Computed values

compound & symmetry & case & theory & remark & result \\
\hline
O dangling bond (backed by one Si) near the interface of SiO2 on Si0.75Ge0.25(001) strained to Si & - & 5.3 Å into the amorphous SiO2 from interface 1, total charge 0, reaction: O-H + H′2 → O-H′ + HH′ & RPBE & one path at one site in one model; the same calculation in HSE06 missed its lab check & transition-state energy E_TS referenced to the isolated neutral passivated dangling bond and H2(g) 2.99 eV \\
Rh–Sb pair (neutral atoms, isolated) & - & lowest electronic state found, relative to the separate atoms & scalar-relativistic r2SCAN & not checked against measurements & interaction energy at a separation of 1.4 Å 43.65 eV; interaction energy at a separation of 1.5 Å 26.83 eV; interaction energy at a separation of 1.6 Å 15.68 eV; interaction energy at a separation of 1.8 Å 3.938 eV; interaction energy at a separation of 2 Å -0.586 eV; interaction energy at a separation of 2.2 Å -1.932 eV \\
free-standing 1T-HfS2 monolayer with Ru at the Hf site & - & - & r2SCAN+rVV10 & - & stable charge state at midgap Fermi level -1 e \\
Au & Fm-3m & - & PBEsol + Boltzmann transport with electron-phonon scattering & the same calculation in r2SCAN missed its lab check on Hall coefficients for a constant mean free path & initial slope dρ_H/dB of the ordinary Hall resistivity at 295 K (negative if electron-like) -0.720 ×10⁻¹⁰ m³/C; Hall mobility limited by electron-phonon scattering at T = 295 K 31 cm²/Vs \\
Ca/1H-MoS2 free-standing monolayer with a four-S vacancy cluster made of two adjacent empty columns (one Ca atom) & - & - & HSE06+rVV10 on r2SCAN+rVV10 geometries & the same calculation in r2SCAN+rVV10 missed its lab check & transition-state energy for penetration relative to the free atom -0.89 eV; energy at the through-sheet saddle point with respect to an adatom on the defect-free sheet 0.66 eV \\
CF2 adsorbed on Si0.5Ge0.5(100)-(2×1), with one Cl on each dimer atom & - & coverage 0.82 per nm², reacted: its C on 1 Ge and 1 Si, inserted into a surface bond, and in the surface 1 Ge-Si bond opened & rev-vdW-DF2//r2SCAN+rVV10 & not checked against measurements; one random arrangement of the alloy; other products may be lower & reaction energy for chemisorption from the gas, with reaction at the surface (negative = exothermic) -1.94 eV \\
a-InGaZnO (In:Ga:Zn = 3:1:1) & - & In atom (neighbours O at 2.14, 2.18, 2.24, 2.27 and 2.36 Å; H at 1.80 Å; nearest metal Ga at 3.04 Å; 1.8 Å from the defect) at an O vacancy holding one H (charge -1; as H on metal; the missing O was bonded to 3 In; nearest metals In at 1.8 Å, In at 1.9 Å, In at 2.1 Å, Ga at 3.5 Å and In at 3.7 Å) & LAK ΔSCF on r2SCAN geometries & not checked against measurements; a learned potential made the glass; it may ionize in a larger cell; metals trap two of the electrons, and in HSE06 such forms are almost never as stable as charge +1; without the cell's charged background, about 0.2 eV higher per unit of positive charge & E_B(In 3d) − ⟨E_B(In 3d, defect-free film)⟩ 0.01 eV \\
bimolecular gas-phase abstraction step H + GaF3 → GaF2 + HF & - & - & PBE0-D3(BJ)//ωB97X-D3(BJ) & the same calculation in ωB97M-V missed its lab check on activation energies & activation enthalpy ΔH‡ at 298 K for the doublet pathway from isolated reactants 14.6 kJ mol⁻¹ \\
Hf0.5Zr0.5O2:Ge (Pca2₁, Ge on 6.25% of cation sites) & - & (001) film at -3% biaxial strain, one quasi-random Hf15Zr15Ge2O64 cell, single domain, axis 1 the long one and 3 along the polarization as counted from fluorite & DFT (PBEsol) & not checked against measurements; functionals disagree widely & effective thin-film piezoelectric coefficient d33,f (substrate-clamped, along the surface normal) -1.27 pm/V \\
amorphous SiO2 with 4.1 OH per nm² & - & band of the bend of OH bonded to Si (the highest in wavenumber of 3 such; one mode per cell) at the reacting site before the step O-H* + SiH3(NiPr2) → O-SiH3* + HNiPr2, 1.5 nm² cell & DFT (PBEsol) & such values missed their lab check in r2SCAN+rVV10; one small patch, and a learned potential made the glass & vibrational frequency in the harmonic approximation 1118 cm^-1 \\
an O vacancy near the interface of HfO2 on Si(001) & - & 1.1 Å into the amorphous HfO2 from interface 1, the upper (001) face of Si against HfO2, total charge +1, reaction: H in the O vacancy → the vacancy + H on a nearby anion & r2SCAN + transition-state theory with a kT/h prefactor & one path at one site in one model; the products have a lower arrangement; not checked against measurements & base-10 logarithm of the reverse rate constant (s⁻¹) including zero-point energy at 125 °C 1.7; base-10 logarithm of the reverse rate constant (s⁻¹) including zero-point energy at 400 °C 6.5 \\
the reaction BHCl* → BH* + Cl* on Rh(111) & - & - & harmonic transition-state theory on RPBE//rev-vdW-DF2 & - & 200 °C forward rate constant, log10(k/s⁻¹) 11.0; 300 °C forward rate constant, log10(k/s⁻¹) 11.3; 400 °C forward rate constant, log10(k/s⁻¹) 11.5; log10 k_b (s⁻¹ per site, unit coverages) at 300 °C 5.6 \\
ZnTe & F-43m & interstitial Mo, with the pure elements as reservoirs & rev-vdW-DF2 with HSE06 band edges & a lower state may be missing; not checked against measurements & defect formation energy with E_F halfway between the VBM and CBM 4.09 eV; most stable charge state with the Fermi level at midgap 1 e \\
ferroelectric lithium niobate & R3c, no. 161 & substitutional Ta on the Li site, with the pure elements as reservoirs & rev-vdW-DF2 with HSE06 band edges & not checked against measurements & defect formation energy with E_F halfway between the VBM and CBM -4.01 eV; most stable charge state with the Fermi level at midgap 4 e \\
gas-phase ion-pair formation e⁻ + MgCl(NHMe) → MgCl⁻ + NHMe⁺ (rearranged) + e⁻ & - & - & B2GP-PLYP-D3(BJ)//ωB97X-D3(BJ) & not checked against measurements & thermochemical threshold E_th(0 K) 7.57 eV \\
dissociative electron attachment to gas-phase PtS2 yielding PtS⁻ + S & - & - & B2GP-PLYP-D3(BJ)//ωB97X-D3(BJ) & not checked against measurements & thermochemical threshold E_th(0 K) 1.18 eV \\
bare Cu(111) & - & reaction Hf(NMe2)4 → C8H23HfN4* + H* (by C-H scission; Hf(NMe2)4 = tetrakis(dimethylamido)hafnium) at a full inhibitor layer of diethyl sulfide (bound by Et2S → C4H9S* + ½ H2; 2.7 per nm²), 1.48 nm² cell & r2SCAN+rVV10 & not checked against measurements; the inhibitors move aside, over an unknown barrier & transition-state energy referenced to the reactants at infinite separation 0.76 eV; activation energy E_a referenced to the adsorbed state 1.52 eV \\
stack of HfO2 (monoclinic, (010) orientation) between TiN(001) electrodes with its oxygen content raised by 3.7 atoms/nm² & - & O atom (bonded to 1 Ti at 1.92 Å and 3 Hf at 2.19 to 2.43 Å; bonded to the added Ti; 4.2 Å into the monoclinic HfO2(010) from the electrode's outer plane) at Ti on Hf's site (3.2 Å into the monoclinic HfO2(010) from the electrode's outer plane) in a stack & r2SCAN ΔSCF & atoms' shifts narrowly missed their lab check; one small model of the interface; the oxide's binding energies are probably too high & O 1s core-level binding energy referenced to E_F and calibrated against one experimental peak 531.19 eV \\
hexagonal La2O3 & P-3m1 & Zr on La's site next to interstitial O, charge -1, C3 but nearly C3v symmetry, atom: the defect's O, with 1 Zr, 6 O and 3 La as neighbours & r2SCAN meta-GGA & - & on-site IFC along the stiffest principal axis (rest of the lattice fixed) 25.1 eV/Å²; on-site force constant along the intermediate principal axis (all other atoms fixed) 4.83 eV/Å²; self-force constant along the softest principal axis with the rest of the lattice frozen 4.77 eV/Å² \\
silicon-I & - & Al substitutional, charge -1, atom: Si with 3 Si at 2.34 Å and 1 Al at 2.41 Å, 2.4 Å from the defect & r2SCAN ΔSCF & such values missed their lab check; one k-point can split like atoms by about 0.3 eV; the frozen core may make Si's shifts 10 to 20% too large & Si 2p binding energy shift with respect to the pristine bulk -0.86 eV; initial-state Si 2p binding-energy shift with respect to the pristine crystal -0.86 eV; screening contribution to the Si 2p binding-energy shift with respect to the pristine crystal 0.00 eV \\
O⁻ + TiBr⁺ ion-pair channel of gas-phase TiOBr under electron impact & - & - & CCSD(T)//ωB97X-D3(BJ) & not checked against measurements; some of this molecule's thresholds have a large triples correction & thermochemical threshold E_th(0 K) 12.85 eV \\
gaseous ZnCl(OSiH3) & - & name: chloro(siloxo)zinc & ωB97X-D3(BJ) & - & q_Hirshfeld(Zn) 0.64 e; q_Hirshfeld(Cl) -0.28 e; Hirshfeld charge on the siloxo ligand -0.36 e \\
hexagonal Pd2Si (palladium silicide) & P-62m, no. 189 & r2SCAN structure & DFT (PBEsol) & - & product of bulk resistivity and electron mean free path for current along a, with constant mean free path 22.5 ×10⁻¹⁶ Ω m²; resistivity–mean free path product for transport along c, constant-λ approximation 14.4 ×10⁻¹⁶ Ω m²; resistivity × mean free path (constant MFP, based on direction-averaged conductivity) 18.9 ×10⁻¹⁶ Ω m² \\
Ru(10-10) with one Ru atom 4.6 Å below the surface replaced by Zn & - & - & BEEF-vdW on rescaled rev-vdW-DF2 geometries & the same calculation in rev-vdW-DF2 missed its lab check on pure metals & energy to replace one ruthenium atom with zinc using the elemental solids as reservoirs 0.44 eV \\